First-principles data

a mean-field microkinetic model on optB88-vdW//rev-vdW-DF2 (worse than guessing on published processes) run on thermal Mo ALD recipe on Mo(110) with the acetylacetonate MoO₂(C5H7O2)2 dosed first and B₂H₆ second, doses: 10 Pa for 2 s then 100 Pa for 10 s, with 5 s purges, acac: acetylacetonate (remark: this model missed its lab check; the model has no sink for the precursor's carbon, so any that stays limits growth; no growth of Mo, with solid B favoured; that may be false, as this functional puts deposition too far uphill; not yet steady) finished: net Mo growth per cycle (400 °C) = 0.0051 atoms/nm²